Simulation summary

When the reaction 19/3 AlI3(g) + 5 NiCl2(g) → Ni5Al3(s) + 10/3 AlCl3(g) + 19/2 I2(g) is calculated with CCSD(T) with measured sublimation enthalpies and rev-vdW-DF2's formation energy of the solid, the ΔH_rxn(298 K) is -1.01 eV. When O adsorbed at 14.4 per nm² on Cl-terminated Ge(111) (one Cl on each top Ge) (simulation cell with a 1.25 nm² cross-section parallel to the surface) is calculated with HSE06//r²SCAN+rVV10 (remark: a rebuilt layer, which a real surface needn't reach; r2SCAN+rVV10 missed its lab check on level shifts), the ΔV_vac relative to the unmodified surface, referenced to the bulk-like potential in the slab interior is -0.15 eV. We ran r2SCAN meta-GGA on a Ga atom (bonded to 5 O at 1.86 to 2.13 Å) in a-Ga-Zn-O (cation ratio Ga:Zn = 5:1) (quenched structure 6, no defects) (remark: such values missed their lab check; a learned potential made the glass) and found that its C_Q (e²qQ/h) of ⁷¹Ga is -19.6 MHz and its ηQ is 0.39. When the band of the antisymmetric deformation of CH3 bonded to three Mo (mixed with the umbrella of CH3 bonded to three Mo; the lower in wavenumber of 2 such; one mode per cell) at the reacting site after the step NMe2* → NMe* + CH3* (earlier: NMe2 is adsorbed alone) on bare Mo(110) (1.1 nm² cell) is calculated with DFT (PBEsol) (remark: such values missed their lab check in r2SCAN+rVV10; the product may have lower forms), the harmonic frequency ω is 1227 cm-1. When an ordered monolayer of the alcohol C4H10O (R-OH → RO* + H*, R = butyl, H* on a surface anion) on clean hexagonal La2O3(0001) (Γ = 2.99 molecules nm⁻², 2/cell) is calculated with BEEF-vdW on rev-vdW-DF2 geometries (remark: not checked against measurements; includes a rearrangement of the surface), the reaction energy per molecule relative to the uncoated surface and gas-phase molecules (negative = favorable) is -1.02 eV. When a near-interface H_i at the GaN(1-100)/SiO2 interface (1.9 Å into the amorphous SiO2 from interface 2, bonded to 1 O at charge +1, bonded to 1 Si at charge -1, Fermi level at the VBM of GaN, against H2 molecules) is calculated with HISS (remark: one site in one model; its depth differs with its charge; not checked against measurements), the E^f (q = -1) is 4.18 eV. We ran PW6B95-D3(BJ)//ωB97X-D3(BJ) on the reactant complex of the gas-phase abstraction Ru(cymene)(tmm) + CH3 → Ru(cyclo[C(CH(CH2)(CH3))CHCHC(CH3)CHCH])(tmm) + CH4 (doublet; cymene: p-cymene, tmm: trimethylenemethane) (remark: not checked against measurements) and found that its H_rel (298 K, separated reactants as zero) is -4.3 kJ/mol. We ran r2SCAN meta-GGA on a suspended (010)-oriented film, 4.96 nm in thickness, of orthorhombic titanium disilicide (Cmcm, orthorhombic) ([100] transport at 300 K, 36 atomic layers, two Si-terminated surfaces with an as-cut outer Si–Ti interlayer distance of 1.99 Å) (remark: not checked against measurements) and found that its Sharvin conductance per unit width is 23.7 G₀/nm, its ballistic conductance per unit cross-sectional area is 0.370 ×10¹⁵ S/m², its (G_bal/A)/(G_bal/A)_bulk is 1.02 and its σ/σ_bulk (same constant τ) is 0.952. We ran HSE06 hybrid DFT on N on B's site in h-BN (P63/mmc) (net spin 0 μB at charge 0 and 1 μB at charge -1) (remark: the same atoms are lower as another defect) and found that its E(0/−) - E_VBM is 5.22 eV and its E_CBM - E(0/−) is 0.33 eV. When a Ga vacancy with added 2 H near the interface of Al2O3 on GaN(0001) (0.8 Å into the GaN from interface 1, the Ga face, (0001), of GaN against Al2O3) is calculated with HISS (remark: one site in one model; includes a wider rearrangement of the stack; the same calculation in HSE06 missed its lab check), the energy of the +5/+4 transition level relative to the valence-band edge of GaN is 0.80 eV, the energy of the +4/+3 transition level relative to the valence-band edge of GaN is 0.95 eV, the energy of the +3/0 transition level relative to the valence-band edge of GaN is 1.34 eV and the energy of the +3/-1 transition level relative to the valence-band edge of GaN is 1.38 eV. When monolayer MoS2 on a polar monolayer of CuInP2Se6 (2×2 on 1×1 cells, the polar layer strained to fit, as the polar layer's dipole switches from away from MoS2 to toward it) is calculated with optB86b-vdW (remark: not checked against measurements; sensitive to the choice of valence shells), the area-normalized energy change is -1.56 meV/Å^2. We ran rev-vdW-DF2 on HI/Si-terminated Mo3Si(110) with an I precoverage of 6.7 nm⁻² (1.35 nm² of surface per periodic cell) and found that its intra-adsorbate I–H bond length is 1.66 Å. When a suspended (111)-oriented film, 1.53 nm in thickness, of cubic ScAl2 (Fd-3m, cubic) (13 atomic layers thick, Al surface and Sc subsurface layers on each side, 1.64 Å apart before relaxation) is calculated with r2SCAN meta-GGA, the relaxed interlayer spacing d_1,2 (layers numbered from the top) is 1.452 Å, the relaxed interlayer spacing d_2,3 (layers numbered from the top) is 0.691 Å and the relaxed interlayer spacing d_3,4 (layers numbered from the top) is 0.612 Å. We ran dielectric-dependent range-separated hybrid r²SCAN on F_ad on free-standing ML 2H-MoS2 at 4% tensile biaxial strain (remark: depends on the cell's size; such values missed their lab check) and found that its E(0/−) - E_VBM is 1.27 eV, its E_CBM - E(0/−) is 0.49 eV and its ε(0/-1) − E_vac is -5.09 eV. When [Ga(H2O)6]³⁺ + C6H6NO6³⁻ ⇌ [Ga(C6H6NO6)(H2O)2] + 4 H2O (aq) (ligand, in any protonation state: nitrilotriacetate) is calculated with PBE0-D3(BJ)/SMD//B3LYP-D4 with 12 explicit outer waters (remark: the same calculation in ωB97M-V/SMD missed its lab check; the method's mean absolute error on like measurements is 3.3 log units), the log10 K_assoc at T = 25 °C is 28.5. We ran DFT-LDA on a bilayer of WSSe (Se-W-S from the bottom) on WSSe (S-W-Se from the bottom) sliding from AbA BcB to AbA CaC stacking (in-plane lattice strained +2% along both axes, site letters run upward, cations lowercase and anions uppercase) (remark: the same calculation in r2SCAN+rVV10 missed its lab check) and found that its width of a shear stacking boundary according to the Frenkel-Kontorova model is 3.77 nm. We ran HSE06 + one-dimensional multiphonon theory on a native P interstitial in cubic indium(III) phosphide (F-43m, cubic) (net spin moment: 0 μB for charge +3, 1 μB for charge +2) (remark: one charge is never the lowest (negative U); one vibration describes it poorly; such values missed their lab check badly, and real capture can be far faster) and found that its direct NMP hole capture cross section, 300 K, charge state +2 is 9.9e-18 cm², its direct NMP hole capture cross section, 150 K, charge state +2 is 2e-19 cm², its direct NMP hole capture cross section, 450 K, charge state +2 is 4.1e-17 cm², its hole capture coefficient Cp at 300 K by direct multiphonon capture, initial charge state +2 is 1.4e-10 cm³/s and its local Arrhenius activation energy of the cross-section for capturing a hole at charge +2, near 300 K is 0.11 eV. We ran ωB97M-V/SMD//B3LYP-D4 on the Si-O bond-breaking step in wet etching of Sn silicate by aqueous HF2⁻ (cluster model SiF3-OSn(OH)3) (plus 3 explicit H2O, etchant conc. 1 M, proceeding associatively) (remark: this method missed its lab check; includes the metal's uptake of water; the metal may hold too few waters; forms with a further bridge, which can be much lower, were left out) and found that its relative free energy ΔG of the adduct INT3 at 25 °C with the separated reactants as reference is -71.6 kJ/mol, its ΔG of adduct intermediate IM4 with respect to the separate reactants at 25 °C is -70.7 kJ/mol, its ΔG of TS5 (Si–O cleavage) vs. separated reactants at 25 °C is -43.3 kJ/mol and its G(product complex) − G(separated reactants) at 25 °C is -93.1 kJ/mol. When a free-standing 0.43 nm diameter [110] nanowire of HfN (Fm-3m) (4 atoms per repeat, as Hf2N2, 300 K, current along the wire) is calculated with r2SCAN meta-GGA (remark: not checked against measurements; magnetic here, unlike the bulk, perhaps spuriously; gapped, so only thermal carriers conduct and the value is very unsure), the G_ball is 0.000 G₀, the ballistic conductance per unit cross-sectional area is 0.000 ×10¹⁵ S/m², the (G_bal/A)/(G_bal/A)_bulk is 0.000 and the σ/σ_bulk (same constant τ) is 0.000. When the second intermediate in the aqueous cleavage of the Ta-N bond of TaO(OH)2-NHTaO(OH)2 (a cluster model of the oxidised surface of a nitride of Ta) by HO2⁻ (keeping its O-O bond) (3 further explicit waters, etchant at 1 mol/L, a path on which the metal first binds the new group; at this point: with the bond whole and a new group other than water on the metal) is calculated with ωB97M-V/SMD//B3LYP-D4, the WBI of the Ta–N bond to the leaving group is 0.46, the IAO-derived charge of the tantalum center is 1.94 e and the charge of the departing N atom in the intrinsic atomic orbital basis is -0.97 e. When a Ga atom (in C4H10Ga; bonded to 2 C, and to 2 N and Al of the surface) of reacted GaEt3 (split into C4H10Ga (on Al and N) and C2H5 (on Al)) on clean (10-10) surface of AlN (coverage 1.08 × 10¹⁴ cm⁻²) is calculated with r²SCAN on r²SCAN+rVV10 geometries (remark: other products may be lower), the ground-state partial charge on Ga from Bader analysis is 1.34 e, the Bader charge on core-ionised Ga, counting the hole's positive charge is 1.59 e and the increase in the adsorbate's Bader electron population with the core hole (an overestimate of the charge transfer) is 0.34. We ran r2SCAN meta-GGA on an α-In2Se3-type monolayer of In2SeTe2 (Se-In-Te-In-Te from the bottom) (relaxed from a polar start, fourfold metal below and sixfold above) (remark: not checked against measurements) and found that its lattice constant a is 4.241 Å. We ran ωB97M-V/SMD//B3LYP-D4 on Ge–O bond cleavage in GeH3-OH by HF with H3O⁺ in aqueous solution (associative route in 1 M pre-associated etchant with 3 extra explicit solvent waters) (remark: this method missed its lab check) and found that its activation free energy at 25 °C (largest rise from the reactants or any earlier minimum) is 11.1 kJ/mol and its per-bond log10 TST rate (rate in s⁻¹) for 1 M preassociated etchant at T = 25 °C is 10.8. We ran ωB97M-V//r²SCAN+rVV10 on the reaction Sc* + 3 F* + CH3SH(g) → Sc vacancy + ScF2(SCH3)(g) + HF(g) at a top Sc atom (originally bonded to 5 F) on fivefold site of ScF3(100) (simulation cell with a 1.62 nm² cross-section parallel to the surface) (remark: r2SCAN+rVV10 missed its lab check on which materials etch; includes a rearrangement of the surface; the vacancy's form may be peculiar to r2SCAN+rVV10) and found that its overall reaction energy per atom removed is 6.41 eV. When the reaction O(g) → O(surface) on initially clean Nb(110) after adsorption of 19.6 O atoms per nm² (simulation cell with a 0.92 nm² cross-section parallel to the surface) is calculated with RPBE//r²SCAN+rVV10 (remark: r2SCAN+rVV10 missed its lab check; a rebuilt layer, which a real surface needn't reach), the mean reaction energy between zero coverage and this coverage is -6.88 eV. We ran RPBE//rev-vdW-DF2 on Al(N(CH3)2)2(EtCp) adsorbed on Al-terminated NiAl(100) (remark: the same calculation in rev-vdW-DF2 missed its lab check on binding energies; an adsorbate's ring lies on the surface, and has nearly left its metal; some starts fell apart, so it may be short-lived) and found that its harmonic Gibbs free energy of adsorption at 10 Pa and 200 °C is 0.09 eV, its harmonic Gibbs free energy of adsorption at 10 Pa and 300 °C is 0.48 eV and its harmonic Gibbs free energy of adsorption at 10 Pa and 400 °C is 0.87 eV. We ran r2SCAN meta-GGA on an Ru atom dissolved interstitially in amorphous SrTiO3 (q = +2, mean over supercells) (remark: a learned potential made the glass) and found that its Bader charge of Ru at the transition state of migration is 0.96 e, its total magnetic moment at the transition state of migration is 1 μB, its dNN(Ru) at the migration transition state is 1.85 Å and its distortion energy of the amorphous matrix at the saddle point for migration is 4.38 eV. We ran RPBE on r²SCAN geometries on Sc diffusion by exchange with a vacancy in cubic TiRu (Pm-3m, cubic) (starting from an Sc_Ru–V_Ru pair, whose minimum-energy arrangement puts Sc on the Ti sublattice) (remark: not checked against measurements; a structure wasn't relaxed in its final electronic state; may not be converged with the cell's size; the host rearranges differently round the pair and the lone vacancy) and found that its solute–vacancy binding energy (positive = attractive) is 0.55 eV. When the gas-phase RuH2(PF3)4 + NH2 abstraction product complex before separation into RuH(PF3)4 and NH3 (spin-1/2 state) is calculated with ωB97M-V//ωB97X-D3(BJ) (remark: not checked against measurements), the H_rel (298 K, separated reactants as zero) is -146.3 kJ/mol. When wurtzite CdSe (P63mc) with Br on 6.25% of the Se sites (1.1×10²¹ cm⁻³) (periodic array of neutral dopants, at the undoped r2SCAN+rVV10 lattice, no spin-orbit coupling) is calculated with TASK on r²SCAN geometries (remark: not checked against measurements), the doped-to-undoped band velocity ratio at the Fermi surface, corrected for supercell band folding is 0.98, the spectral weight of the unfolded band at the Fermi surface is 94 %, the Br band character at EF is 3.2 % and the Fermi-surface band character from the original atom on the dopant site, before substitution is 3.0 %. We ran r²SCAN on HSE06 geometries on substitutional N on the O site next to substitutional Sc on the Hf site in monoclinic hafnia (charge -1, spin 1/2, on the O site with 4 Hf at a mean 2.20 Å, about C1 symmetry, nucleus: O with 3 Hf at 2.04 to 2.16 Å, 2.78 Å from the atom with the most spin) (remark: this charge is never the stable one; in a test radical the isotropic part was over 25% off the all-electron value) and found that its ¹⁷O hyperfine coupling (Axx + Ayy + Azz)/3 is -10.5 MHz and its anisotropic part b of the ¹⁷O hyperfine interaction (A∥ = a_iso + 2b) is -6.23 MHz. When Sc–O bond cleavage in Sc(OH)2(H2O)-OSc(OH)2(H2O) (a cluster model of Sc2O3) by HCl in aqueous solution (reactants plus 3 explicit H2O, preformed etchant complex conc. 1 M, incoming group attaches to the metal first) is calculated with ωB97M-V/SMD//B3LYP-D4 (remark: this method missed its lab check; the metal has fewer neighbors than in many solids, so may react far more easily than its film; the metal may hold too few waters; ωB97M-V's barriers on metals are below measured ones; forms with a further bridge, which can be much lower, were left out), the gas-phase electronic component of the free-energy barrier at 25 °C is 22.8 kJ/mol, the implicit solvation contribution to the free energy barrier at 25 °C is 22.9 kJ/mol, the ΔZPE‡ at 25 °C is -1.5 kJ/mol and the ΔH_therm contribution to ΔG‡(25 °C) is -4.2 kJ/mol.